Computed values

## Ga7PAs6 (R3m)
DFT-r2SCAN results
remark: doubtful: it includes the strain energy of another functional's geometry
formation energy: -0.45 eV/atom

## HfWSi (Ima2)
DFT-PBE results
formation energy: -0.42 eV/atom

## WReO<sub>6</sub> (P4/mmm)
DFT-PBE results
remark: doubtful
formation energy: -1.87 eV/atom

## Mn<sub>6</sub>AlIn (Pm-3)
DFT-PBEsol results
remark: doubtful: it includes the strain energy of another functional's geometry
formation energy: 0.18 eV/atom

## LiBaTiH<sub>6</sub> (F-43m)
WC results
remark: doubtful: it includes the strain energy of another functional's geometry
formation energy: -0.22 eV/atom

## Y<sub>5</sub>V<sub>2</sub>O<sub>12</sub> (C2/m)
PBE+U results
formation energy: -3.54 eV/atom

## CsLaTi<sub>2</sub>O<sub>6</sub> (P4/mmm)
DFT-PBE results
formation energy: -2.93 eV/atom

## TaSiC<sub>2</sub> (Pmm2)
DFT-PBEsol results
formation energy: 0.44 eV/atom

## Mn<sub>9</sub>Ag<sub>2</sub>CuO<sub>16</sub> (C222)
PBE+U results
formation energy: -1.69 eV/atom

## ScFe2Al2O7 (C2/c)
PBE+U results
formation energy: -2.79 eV/atom

## NiW<sub>2</sub> (Fm-3m)
RPBE results
formation energy: 0.84 eV/atom

## PdPt4Ni3 (P4mm)
PET-OMat-S (machine-learned potential) results
formation energy: -0.05 eV/atom

## PbSi<sub>7</sub> (R3m)
DFT-r2SCAN results
formation energy: 0.18 eV/atom

## RuRh (Cmmm)
DFT-PBEsol results
formation energy: 0.42 eV/atom

## WMo<sub>3</sub>Se<sub>3</sub>Te<sub>5</sub> (P3m1)
MACE-MPA-0 (machine-learned potential) results
remark: doubtful: it includes the strain energy of another functional's geometry
formation energy: -0.36 eV/atom

## SnGe2 (P-6m2)
RPBE results
remark: doubtful: it includes the strain energy of another functional's geometry
formation energy: 0.07 eV/atom

## Ru2IrNi (Pmm2)
PET-OMat-S (machine-learned potential) results
formation energy: 0.05 eV/atom

## PdPtSeTe (Pmm2)
DFT (LDA) results
remark: doubtful: it includes the strain energy of another functional's geometry
formation energy: -0.15 eV/atom

## CdInAlO<sub>4</sub> (R3m)
DFT-PBEsol results
formation energy: -1.93 eV/atom

## Mn<sub>3</sub>HgOF<sub>6</sub> (P6<sub>3</sub>mc)
PBE+U results
formation energy: -2.41 eV/atom

## Ga<sub>4</sub>Se<sub>3</sub>Te<sub>3</sub> (C2)
PET-OMAD-S (machine-learned potential) results
formation energy: -0.37 eV/atom

## In<sub>2</sub>GaAlO<sub>6</sub> (Cm)
revTPSS results
remark: doubtful: it includes the strain energy of another functional's geometry
formation energy: -1.91 eV/atom

## Ga<sub>3</sub>AlP<sub>3</sub>Sb (Pmm2)
DFT-PBEsol results
formation energy: -0.32 eV/atom

## CdS (P-6m2)
PBE+D3(BJ) results
formation energy: -0.41 eV/atom
experiment: CdS (P63mc): formation enthalpy -161.9 kJ/mol (single crystal, 298 K)

## TiBr3, sheet
SevenNet-l3i5 (machine-learned potential) results
formation energy: -1.33 eV/atom

## HfVC (P3m1)
DFT-PBEsol results
remark: doubtful: it includes the strain energy of another functional's geometry
formation energy: -0.47 eV/atom

## MgZn<sub>3</sub>S<sub>4</sub> (P3m1)
DFT-PBEsol results
formation energy: -0.95 eV/atom

## MgB<sub>2</sub>HfO<sub>6</sub> (R-3)
DFT-PBE results
formation energy: -2.83 eV/atom

## Pb<sub>2</sub>HfTiO<sub>6</sub> (R3m)
DFT-PBE results
formation energy: -2.44 eV/atom

## Ti<sub>5</sub>MnSn<sub>3</sub> (P6<sub>3</sub>/mcm)
DFT-PBE results
formation energy: -0.33 eV/atom

## Mg<sub>2</sub>CaCl<sub>6</sub> (C2/m)
PBE+D3(BJ) results
formation energy: -2.16 eV/atom

## Ga<sub>5</sub>Al<sub>3</sub>Se<sub>8</sub> (P3m1)
DFT-r2SCAN results
remark: doubtful: it includes the strain energy of another functional's geometry
formation energy: -0.75 eV/atom